| Crystal | Case | Functional | Remark | Self-interstitial formation energy in Rh [eV] |
|---|---|---|---|---|
| Rh self-diffusion along the Σ5 (001) twist grain boundary in fcc Rh | - | RPBE | the same calculation in r2SCAN missed its lab check; may depend on the cell's width | 1.50 |
| Rh self-diffusion along the coincidence interface of Rh(111) with O-terminated α-quartz SiO2(0001) | matched at 13:4 surface cells, rotated by 13.9°, SiO2 strained by -1.5% and -1.5% | DFT (PBEsol) | the same calculation in r2SCAN missed its lab check; an idealized interface; metastable, as the host can rebuild around the defect | 1.12 |